1. Hf2MnVPt4 (Cmmm): DFT (PBEsol) (remark: doubtful) volume 15.6 Å³ per atom